First-principles data

[r2SCAN meta-GGA] monoclinic HfO2, interstitial nitrogen next to substitutional titanium on the hafnium site, total magnetization (μB): 1 for q = 0, 0 for q = -1 (remark: one charge is never the lowest (negative U); such barriers missed their lab check, and real ones can be far lower): ΔEb for electron capture, q = 0 (classical, from potential energy curves along the configuration coordinate) = 0.36 eV, Marcus-theory energy barrier to electron capture, initial charge 0 = 0.36 eV
[HSE06 hybrid DFT] GaN, native nitrogen interstitial next to substitutional germanium on the gallium site, total magnetization (μB): 1 for q = +1, 0 for q = 0 (remark: the carrier changes its orbital on the way; from an extrapolated curve; such barriers missed their lab check, and real ones can be far lower): classical thermal barrier for hole capture from the 1D configuration-coordinate model, starting charge state 0 = 0.27 eV
[r2SCAN meta-GGA] diamond cubic Si in Fd-3m, Sn on Si's site next to interstitial F, net spin 1 μB at charge 0 and 0 μB at charge -1, in a metastable form at charge 0 (remark: one charge is never the lowest (negative U); from an extrapolated curve; such barriers missed their lab check, and real ones can be far lower): classical thermal barrier for hole capture from the 1D configuration-coordinate model, starting charge state -1 = 0.02 eV